Compound; Space group; Theory; Remark; Energy of mixing from Ba2BiTaO6 and Sr2BiTaO6 in the C2/m structure [meV/atom]
monoclinic BaSrBiTaO6; Cm; HSEsol; doubtful: it includes the strain energy of another functional's geometry; 4.689